First-principles data

tetragonal La3YSb2 in P-4m2, no. 115 by r2SCAN → line resistivity at 8 nm linewidth and 300 K (square cross-section, r2SCAN) 112.4 μΩ-cm